First-principles data

## Ta3NbAu6 (Amm2)
DFT (LDA) results
remark: doubtful: it includes the strain energy of another functional's geometry
formation energy: -0.08 eV/atom

## TaGa2 (P4/mmm)
AM05 results
formation energy: -0.02 eV/atom

## silver aluminum telluride (Pmn21)
SCAN+rVV10 results
formation energy: -0.28 eV/atom

## Mo3HfS7Te (P3m1)
HSE06+D3(BJ) results
formation energy: -1.04 eV/atom

## LaRu2P2 (I4/mmm)
BEEF-vdW results
formation energy: -1.03 eV/atom

## Cr2Tl (I4/mmm)
DFT-r2SCAN results
formation energy: 0.79 eV/atom

## PdAg3N (Pm-3m)
r2SCAN+rVV10 results
formation energy: 0.47 eV/atom

## VMo (Pm-3m)
DFT-r2SCAN results
formation energy: -0.13 eV/atom

## Ba2SnF6 (Immm)
SevenNet-0 (machine-learned potential) results
formation energy: -3.30 eV/atom

## ordered In0.5Ga0.5As (Pmc21)
PET-MAD-S 1.6 (machine-learned potential) results
formation energy: -0.39 eV/atom

## ordered BaPtZn0.75Cd0.25 (Imm2)
PET-MAD-S 1.6 (machine-learned potential) results
formation energy: -0.74 eV/atom

## CsRbLiSb (P21/m)
SevenNet-l3i5+D3(BJ) (machine-learned potential) results
remark: doubtful: it relaxed to a cell whose proportions differ from the given one's by over 8%
formation energy: -0.45 eV/atom